clean Si(001)-(2×1) surface, reaction AsH3(g) → AsH2* + H* (dissociative adsorption) at the two atoms of one dimer (bare Si and bare Si), 2.36 nm² surface cell by rev-vdW-DF2//r2SCAN+rVV10 (remark: not checked against measurements) => adsorption energy before reaction (negative if bound) -0.85 eV, reaction energy (from the separated reactants to the product) -2.29 eV
hydroxylated α-cristobalite SiO2(101) with 4.9 single silanols per nm², reaction Y-O-H* + HfCl4 → Y-O-HfCl3* + HCl (next cycle's ligand exchange; following O-H* + YCp3 → O-Y(C5H5)2* + CpH and then O-Y(C5H5)2* + H2O → O-Y(C5H5)(OH)* + CpH and then O-Y(C5H5)(OH)* + H2O → O-Y(OH)2* + CpH; the grafted Y is bonded to three O and one OH of the surface), 1.63 nm² surface cell by ωB97M-V//r2SCAN+rVV10 (remark: not checked against measurements; a surface group had already gained or lost an atom, unlike in the equation; the starting fragment isn't quite the equation's) => adsorption energy before reaction (negative if bound) -2.72 eV, reaction energy (from the separated reactants to the separated products) -0.70 eV, reaction energy (from the separated reactants to the separated products, at the best site found) -0.80 eV, reaction energy (from the separated reactants to the adsorbed products, before desorption) -1.23 eV, desorption energy of the gaseous product 0.53 eV